Computed values

We ran r2SCAN+U+rVV10 on MgCo<sub>2</sub>Cl<sub>6</sub> (Pnnm) and found that its ρ is 3.22 g/cc and its ΔE vs. competing phases is 36 meV atom⁻¹.
When KBr<sub>2</sub>Cl (P2<sub>1</sub>3) is calculated with r2SCAN, the ρ is 2.96 g/cc and the cohesive energy is 2.32 eV/atom.
When NaV<sub>2</sub>O<sub>5</sub> (Pmmn) is calculated with r2SCAN+rVV10, the ρ is 3.62 g/cc, the ΔE vs. competing phases is -20 meV atom⁻¹ and the cohesive energy is 5.76 eV/atom. Experimentally, NaV2O5 (α', Pmn21) has a density of 3.42 g/cm³ (directly measured density).
When NaBa3N (Pm-3m) is calculated with r2SCAN, the ρ is 3.90 g/cc, the ΔE vs. competing phases is 146 meV atom⁻¹, the cohesive energy is 2.64 eV/atom and the density of states at the Fermi level is 0.74 per eV per atom.
We ran r2SCAN+rVV10 on CaIBr (F-43m) and found that its ρ is 3.60 g/cc, its ΔE vs. competing phases is 8 meV atom⁻¹ and its cohesive energy is 3.78 eV/atom.
We ran r2SCAN on CuCr<sub>2</sub>O<sub>4</sub>(SO<sub>4</sub>)<sub>2</sub> (P2<sub>1</sub>/c) and found that its ρ is 3.44 g/cc, its ΔE vs. competing phases is 30 meV atom⁻¹ and its cohesive energy is 4.49 eV/atom.
We ran r2SCAN+rVV10 on NaFeF<sub>4</sub> (C2) and found that its ρ is 3.59 g/cc, its ΔE vs. competing phases is 46 meV atom⁻¹ and its cohesive energy is 4.35 eV/atom. In experiments on NaFeF4 (NaNbO2F2 type, P21/c), the density is 3.28 g/cm³ (single crystal, measured density).
When PaON (F-43m) is calculated with r2SCAN+rVV10, the ρ is 11.09 g/cc, the ΔE vs. competing phases is 13 meV atom⁻¹ and the cohesive energy is 7.90 eV/atom.
We ran r2SCAN+U on CsFeO<sub>2</sub> (Ima2) and found that its ρ is 4.93 g/cc.
When Mn<sub>4</sub>NCl<sub>5</sub> (C222) is calculated with r2SCAN+U+rVV10, the ρ is 3.05 g/cc and the ΔE vs. competing phases is 105 meV atom⁻¹.
We ran r2SCAN on BaAgSn (P-6m2) and found that its ρ is 6.51 g/cc, its ΔE vs. competing phases is 23 meV atom⁻¹, its cohesive energy is 3.26 eV/atom and its density of states at the Fermi level is 0.23 per eV per atom.
When ilmenite-type NaNbO<sub>3</sub> is calculated with r2SCAN, the ρ is 4.25 g/cc, the ΔE vs. competing phases is -49 meV atom⁻¹ and the cohesive energy is 5.95 eV/atom. In experiments on NaNbO3 (lueshite, Pbcm), the density is 4.575 g/cm³ (X-ray density).
We ran r2SCAN on Li<sub>2</sub>Mn<sub>3</sub>Sb<sub>2</sub>O<sub>12</sub> (R-3) and found that its ρ is 4.67 g/cc, its ΔE vs. competing phases is 97 meV atom⁻¹ and its cohesive energy is 4.57 eV/atom.
We ran r2SCAN on Tl4CdO3 (P3m1) and found that its ρ is 8.97 g/cc and its ΔE vs. competing phases is 94 meV atom⁻¹.
When BaMg2Bi2 (P-3m1) is calculated with r2SCAN+rVV10, the ρ is 5.93 g/cc and the cohesive energy is 2.98 eV/atom. Experiment gives it a density of 5.95 g/cm³ (Al2CaSi2 type, X-ray density).
When Sr<sub>2</sub>SnI<sub>6</sub> (P-3m1) is calculated with r2SCAN+rVV10, the ρ is 4.44 g/cc, the ΔE vs. competing phases is 16 meV atom⁻¹ and the cohesive energy is 3.24 eV/atom.